- amorphous InGaZnO<sub>4</sub> quenched at 3 K/ps, Ga atom (neighbours O at 1.81, 1.83, 1.86 and 1.89 Å; nearest metal Zn at 2.68 Å; 3.72 Å from the defect) at an O vacancy (charge +1; the missing O was bonded to 2 Ga and 1 Zn; nearest metals Ga at 1.8 Å, Zn at 2.0 Å, Ga at 2.6 Å, Ga at 3.0 Å and Zn at 3.5 Å): HSE06 on r2SCAN geometries (remark: a learned potential made the glass; this form is never the stable one in HSE06) s-projected atomic spin population (PAW sphere) 0.003 electrons, α minus β p-electron population in the atom's PAW sphere 0.002 electrons, on-site d spin population (PAW sphere) 0.001 electrons